Computed values

Compound  Space group  Functional  Atomic volume [Å^3/atom]
Ag2 Ba1 Se2  Pnma, No. 62  r2SCAN+rVV10  25.5